Simulation summary

tetragonal CdHgMg2Se4 [I-42m, no. 121], gap: HSE06, wavelength: 589, thickness: 500 / r2SCAN with spin-orbit coupling, by independent particles and with the shift to HSE06's gap / spread of the onset of absorption between polarisations with spin-orbit coupling: 0.10 eV / absorption coefficient at 589 nm with spin-orbit coupling: 2.38 per μm / limiting solar efficiency of a film 500 nm thick with spin-orbit coupling: 22.8 % / electronic permittivity by independent particles with spin-orbit coupling: 5.71
monoclinic W2BiAgO8 [C2/m, no. 12], gap: HSE06, wavelength: 589, thickness: 500 / r2SCAN with spin-orbit coupling, by independent particles and with the shift to HSE06's gap / spread of the onset of absorption between polarisations with spin-orbit coupling: 0.14 eV / absorption coefficient at 589 nm with spin-orbit coupling: 0 per μm / limiting solar efficiency of a film 500 nm thick with spin-orbit coupling: 0.9 % / electronic permittivity by independent particles with spin-orbit coupling: 5.23 / Abbe number with spin-orbit coupling: 19.3
monoclinic WSn3O6 [C2/c, no. 15], gap: HSE06, wavelength: 405, thickness: 500 / r2SCAN with spin-orbit coupling, by independent particles and with the shift to HSE06's gap / spread of the onset of absorption between polarisations with spin-orbit coupling: 0.13 eV / absorption coefficient at 405 nm with spin-orbit coupling: 10.57 per μm / limiting solar efficiency of a film 500 nm thick with spin-orbit coupling: 8.6 % / electronic permittivity by independent particles with spin-orbit coupling: 5.63